DFT results

rev-vdW-DF2//PBE0-D3(BJ) gives the gas-phase reaction MoOCl2 → MoOCl + Cl a ΔH_r(T = 298 K) of 441.8 kJ/mol.

r²SCAN+rVV10 predicts that polar orthorhombic (Pca21) Hf0.5Zr0.5O2 with Gd on 6.25% of the cation sites and compensating vacancies on 1.56% of the O sites (clamped to the polar phase's (111) plane at -2% biaxial strain, in its own lowest orientation, one quasi-random Hf15Zr15Gd2O63 cell) (remark: not checked against measurements) has a ΔE vs. polar Pca21 film of -0.5 meV per formula unit.

DD-r²SCAN predicts that a rhodium interstitial (Rhᵢ) in monoclinic HfO₂ (No. 14) (net spin 1 μB at charge 0 and 0 μB at charge -1) (remark: one charge is never the lowest (negative U); a lower electronic state was found; one vibration describes it poorly; the host also self-traps holes; such barriers missed their lab check, and real ones can be far lower) has a hole capture barrier from Marcus theory (initial charge state -1) of 1.40 eV.

r²SCAN gives diffusion of silver-site copper via silver vacancies in Ag (path: the lowest for long-range travel) (remark: a rival form or path lies close; the same calculation in PBEsol missed its lab check) a volume of migration, defined as +∂E_m/∂p of 3.3 Å^3, a rate of change of the diffusion barrier with equibiaxial tensile strain in the (111) plane, lowest value over orientations of -34 meV/%, a strain derivative of the migration barrier for biaxial strain in the (111) plane (tensile positive), maximum over orientations of -13 meV/%, a (∂E_m/∂ε)_min over orientations, uniaxial stress along [100], tension positive of -40 meV/% and a highest change in migration barrier per unit tensile strain over all orientations, uniaxial stress along [100] of 15 meV/%.

r²SCAN+rVV10 predicts that a free-standing (011) film of 5 cation layers cut from non-polar orthorhombic (Pbcn) Hf0.5Zr0.5O2 (indexed on a 4.9 × 5.7 × 5.2 Å cell, Hf and Zr in alternate planes, bare) (remark: not checked against measurements; it may have no barrier to the lower form; only metastable) has an average metal–oxygen bond distance for O bonded to 2 cations on the side with the lower vacuum level of 1.99 Å, a mean Bader partial charge of O with cation coordination number 2 at the lower-vacuum-level termination of -1.28 e, an average metal–oxygen bond distance for O bonded to 3 cations on the side with the lower vacuum level of 2.10 Å and a mean Bader partial charge of O with cation coordination number 3 at the lower-vacuum-level termination of -1.30 e.

scalar-relativistic CCSD(T) gives an isolated pair of neutral He and Pt atoms (lowest electronic state found, relative to the separate atoms) (remark: not checked against measurements; lacks spin-orbit coupling, which matters here) a V(r = 2 Å) of 0.327 eV, a V(r = 2.2 Å) of 0.190 eV, a V(r = 2.4 Å) of 0.108 eV and a V(r = 2.6 Å) of 0.059 eV.

LAK + Boltzmann transport with a constant relaxation time predicts that orthorhombic CaPtGe (No. 62) (r2SCAN structure, axes b < a < c) (remark: the same calculation in r2SCAN missed its lab check on Hall coefficients for a constant mean free path; a component's sign depends on the scattering that is assumed) has an initial slope dρ_H/dB of the ordinary Hall resistivity for B ∥ a at 295 K (negative if electron-like) of 5.69 ×10⁻¹⁰ m³/C, a normal Hall coefficient at 295 K (low field along b, negative for n-type conduction) of -0.921 ×10⁻¹⁰ m³/C, an initial slope dρ_H/dB of the ordinary Hall resistivity at 295 K for B ∥ c (negative if electron-like) of 0.407 ×10⁻¹⁰ m³/C and a directional mean of the ordinary Hall coefficient for ω_cτ ≪ 1 at 295 K (R_H < 0 for electrons) of 1.73 ×10⁻¹⁰ m³/C.

r²SCAN ΔSCF on HSE06 geometries gives an N atom (bonded to 4 Si at 1.78 to 1.98 Å; 3.0 Å from the defect's centre; 1.8 Å into the amorphous Si3N4 from the interface) at an N vacancy (charge 0; spin moment 1 μB; 3.3 Å into the amorphous Si3N4 from the interface) in a stack of (001)Si/Si₃N₄ structure (remark: atoms' shifts narrowly missed their lab check; one small model of the interface; the mean of any spin-split line) a core-level shift (CLS) of N 1s from its mean binding energy inside the pristine (defect-free) amorphous Si₃N₄ of 1.19 eV.